formula  symmetry  functional  result
monoclinic LiNaRb<sub>4</sub>B<sub>2</sub>P<sub>4</sub>  #8  SevenNet-l3i5 (machine-learned potential)  shear modulus (Hill average) 6.41 GPa; Young's modulus (Hill average) 15.86 GPa; Poisson's ratio (Hill average) 0.237; longitudinal speed of sound in a polycrystal 2.775 km/s; transverse speed of sound in a polycrystal 1.630 km/s; elastic Debye temperature 173.8 K
trigonal CoIrF6  P3, trigonal  PBEsol  spin polarisation near the Fermi level -52.10 %; largest spin moment on one atom 2.647 μB